First-principles data

Within r²SCAN+rVV10, an adsorbed Cu monomer on compressively strained Au(111) (3%, biaxial) is found to have a distance to the nearest Au atom (at its lowest site) of 2.50 Å, a height above the clean surface's outermost atom (at its lowest site) of 1.85 Å, a Bader charge (at its lowest site) of 0.34 e, a magnitude of its Hirshfeld spin moment (at its lowest site) of 0.00 μB and an energy in the hcp hollow less that in the fcc hollow of 0.012 eV.